Computed values

(001) LaZn2Al2 surface [I4/mmm], outermost layer La, subsurface Zn
functional: DFT (r2SCAN)
WF: 2.48 eV

Hf2NbSi2 [P4/mbm], (110) surface, ending in Hf over 2 Nb
functional: DFT (r2SCAN)
WF: 4.19 eV

(101) Mn3Pt surface [I4/mmm], outermost layer Mn, subsurface Mn and Pt
functional: DFT (r2SCAN)
WF: 3.68 eV

(110) Dy4MgRh surface [F-43m], outermost layer Mg, subsurface Rh, 5 Dy and Dy6Mg2Rh2
functional: DFT (r2SCAN)
WF: 3.32 eV

(111) Li2AgPb surface [F-43m], outermost layer Li, subsurface Ag
functional: DFT (r2SCAN)
WF: 2.91 eV

(111) C15b ZrCu5 surface, outermost layer half a plane of Cu, subsurface 3 Cu
functional: DFT (r2SCAN)
WF: 4.41 eV

YPd2B2C (yttrium palladium borocarbide) [I4/mmm], (001) face, outermost layer B, subsurface 2 Pd
functional: DFT (r2SCAN)
WF: 5.47 eV

(100) Sr3Pt4Si2 surface [C2/m], outermost layer Sr, subsurface PtSi
functional: DFT (r2SCAN)
WF: 2.85 eV

(100) TiW7 surface [Im-3m], outermost layer 4 W, subsurface TiW3
functional: DFT (r2SCAN)
WF: 4.18 eV

Zr2RuAl3 [P63/mmc], (10-10) surface, ending in Zr2Al over 2 Al
functional: DFT (r2SCAN)
WF: 3.66 eV

(100) Ba5P5I3 surface [C2/m], outermost layer I, subsurface P
functional: r2SCAN+rVV10
WF: 4.05 eV

(10-11) C14 TaCr2 surface, outermost layer TaCr, subsurface Cr
functional: DFT (r2SCAN)
WF: 4.11 eV

(10-10) MoSn2 surface [P6_222], outermost layer Mo2Sn4, subsurface Sn
functional: DFT (r2SCAN)
WF: 4.24 eV

(103) MnCo2Ga3 surface [P4/mmm], outermost layer MnCoGa2, subsurface CoGa
functional: DFT (r2SCAN)
WF: 4.65 eV

perovskite strontium molybdate(IV) [Pm-3m], (310) face, outermost layer 2 O, subsurface SrMoO
functional: DFT (r2SCAN)
WF: 3.22 eV

(0001) Bi2In2Se5 surface [P-3m1], outermost layer Se, subsurface Bi
functional: r2SCAN+rVV10
WF: 4.79 eV